Computed values

compound, symmetry, case, theory, remark, result
triclinic Zr₂HfSe₄, P1, -, DFT (r2SCAN), -, V/N 22.5 Å3/atom
orthorhombic In₃As₂Sb(110), Cmc2₁, film 4.3 angstroms in thickness, HISS, doubtful: it includes the strain energy of another functional's geometry, surface formation energy 0.41 J/m^2
rhombohedral SnIn₂MnO₆, R3̄, "neutral V_In center, relative to the pure elements, supercell of 30 atoms", DFT (PBEsol), not the ground state, E_f 2.21 eV
ScMnGe, P-62m, "(10-10) surface, 11.3 Å film", hybrid DFT (HSE06), -, computed band gap 0.00 eV
orthorhombic InZn₃Hf₂, Fmmm, "neutral V_Hf center (next to 2 Hf, 2 In and 10 Zn), periodic cell with 36 atoms", N12, -, mean density of states in a window of roughly ±0.4 eV centred on EF 0.531 states/eV per atom
rhombohedral GaAlBaB₂O₇, R3, -, hybrid DFT (HSE06), -, computed band gap 6.10 eV
Heusler InCu₂Y(110), Fm3̄m, film 6.9 angstroms in thickness, r²SCAN+SOC, -, computed band gap 0.00 eV
orthorhombic NiZrGe, Pnma, -, SevenNet-l3i5 (machine-learned potential), -, V/N 15.9 Å3/atom
cubic FeRuBa₂O₆, Fm3̄m, -, DFT (PBEsol), not the ground state, maximum atom-resolved spin moment 3.496 μ_B
monoclinic Y₅LaC₃Se₃, Cm, -, vdW-DF3-opt1, -, mean density of states in a window of roughly ±0.4 eV centred on EF 0.213 states/eV per atom; ΔH_mix relative to Y₂CSe (R3̄m) and La₂CSe (R3̄m) 18.20 meV per atom
monoclinic Ta₂ScYO₈, P2, -, DFT (r2SCAN), -, lattice parameter along the a axis 4.973 angstrom; cell parameter along the b axis 5.685 angstrom; c 5.201 angstrom
tetragonal Cr₂B, I4/mcm, -, r²SCAN+SOC, -, mean density of states in a window of roughly ±0.4 eV centred on EF 0.744 states/eV per atom
orthorhombic SnCdKCs, Amm2, "neutral K_Cs center, relative to the pure elements, supercell of 32 atoms", rev-vdW-DF2, doubtful: it includes the strain energy of another functional's geometry, E_f 0.05 eV
La3Rh2C2N3, I4/mmm, "neutral La vacancy (13-fold site), 50-atom cell", r²SCAN+SOC, -, mean density of states in a window of roughly ±0.4 eV centred on EF 0.253 states/eV per atom
monoclinic Ga₂Au₄Y₃, C2/m, -, hybrid DFT (HSE06), doubtful: it includes the strain energy of another functional's geometry, E_form -0.88 eV per atom
tetragonal Pd₂PuSi₂(100), I4/mmm, film 4.0 angstroms in thickness, DFT (PBEsol), not the ground state, surface formation energy 1.68 J/m^2
cubic CoRuZrHf(110), F4̄3m, film 6.7 angstroms in thickness, EV93, -, mean density of states in a window of roughly ±0.2 eV centred on EF 0.780 states/eV per atom; spin polarization ratio near the Fermi energy -7.86 %; maximum atom-resolved spin moment 0.940 μ_B
rocksalt NpN(001), -, film 14.4 angstroms in thickness, DFT (PBEsol), "doubtful: differences from other cells or methods may come from unequal k-meshes, smearings or other settings", maximum atom-resolved spin moment 2.708 μ_B
Magnéli phase Ti₅O₉, -, "In_Ti center (site 1 of 6), sublattice concentration 1/10", DFT (LDA), doubtful: it includes the strain energy of another functional's geometry, substitution energy E_sub 4.47 eV
cubic BiPdTi₆, Pm3̄, "Pb_Bi center, sublattice concentration 1/4", SCAN+rVV10, doubtful: it includes the strain energy of another functional's geometry, substitution energy E_sub 0.02 eV
monoclinic Ru₂Ta₁₆C₉, C2/m, pair in the middle configuration, DFT (r2SCAN), -, minimum Ru–Ru separation 4.288 angstrom
VSe2H, -, "neutral H vacancy in a sheet, 48-atom cell, from the pure elements", DFT (r2SCAN), -, E_f -0.20 eV
monoclinic W₄Nb(100), C2/m, film 13.0 angstroms in thickness, r²SCAN+SOC, -, mean density of states in a window of roughly ±0.2 eV centred on EF 0.567 states/eV per atom
HfTiSSe3, -, "V substituting for Ti in a sheet, 1 in 6", r²SCAN+D3(BJ)-ATM, "doubtful: the moment doesn't fit the electron count, so bands are partly filled on this k-mesh", total magnetic moment per cell 1.42 μ_B; maximum atom-resolved spin moment 1.493 μ_B